Computed values

At the harmonic transition-state theory on r²SCAN+rVV10//rev-vdW-DF2 level, CH3C(CH)CC(CH)CH3* → CH3C(C)CC(CH)CH3* + H* on Ru(10-11) (remark: the same calculation in rev-vdW-DF2 missed its lab check on barriers) shows a log10 of the forward rate constant in s⁻¹ (200 °C) of 7.8, a log10 of the forward rate constant in s⁻¹ (300 °C) of 8.8, a log10 of the forward rate constant in s⁻¹ (400 °C) of 9.5 and a log10 of the backward rate constant in s⁻¹ (300 °C, per site at unit coverages) of 4.6.

According to harmonic transition-state theory on rev-vdW-DF2, the reaction Mo(C6H6)* → Mo* + C6H6* on Mo(110) precovered with 4.5 CN per nm² (1.12 nm² cell) (remark: this method missed its lab check on clean surfaces' barriers; the layer rearranges into a higher form than its reference, and a lower one may exist; only an estimate, as no saddle converged) has a log10 of the forward rate constant in s⁻¹ (200 °C) of -13.6, a log10 of the forward rate constant in s⁻¹ (300 °C) of -9.0, a log10 of the forward rate constant in s⁻¹ (400 °C) of -5.7 and a log10 of the backward rate constant in s⁻¹ (300 °C, per site at unit coverages) of -4.7.